Simulation summary

According to PET-OMat-S (machine-learned potential), In3Al5Se8 (space group Cm, No. 8) (remark: doubtful: it includes the strain energy of another functional's geometry) has a ΔH_mix relative to InSe (P63/mmc) and AlSe (P63/mmc) of -4.673 meV atom⁻¹.